DFT results

Compound & Symmetry & Case & Functional & Result \\
\hline
MgZnSn2P4O16 & C2/m & +1.5% biaxial strain in the (001) plane & r²SCAN & unit-cell edge length a 15.34 Å; lattice constant b 5.354 Å; cell parameter along the c axis 7.870 Å; density ρ 4.173 g/cc; mean nearest-neighbour distance 1.605 Å; shortest center-to-vertex distance in the O coordination polyhedron 1.486 Å \\
Al1 Lu2 O6 Sc1 & C2/m & - & HSE & m$_{e}$* 0.53 m_e \\
Al1 Pb1 Y4 Zn4 & P4/m & - & MVS & density of states within about 0.2 eV of the Fermi energy 0.443 states/eV per atom \\
CaAg2Sn2 & I4/mmm & - & r2SCAN-L & density of states within about 0.2 eV of the Fermi energy 0.353 states/eV per atom \\